Formula; Space group; System; Method; Smallest-magnitude principal value of the ¹⁷O hyperfine tensor [MHz]; Intermediate-magnitude principal value of the ¹⁷O hyperfine tensor [MHz]; ¹⁷O HFC principal value A_ii (greatest in magnitude) [MHz]; Core contribution to the ¹⁷O Fermi contact term [MHz]
alpha-quartz SiO2; P3221; Al on Si's site next to C on Si's site, charge +1, spin 1, about C1 symmetry, nucleus: O with 1 Si at 1.61 Å and 1 Al at 1.69 Å, 3.37 Å from the atom with the most spin; HSE06; 0.32; 1.36; -23.1; 6.94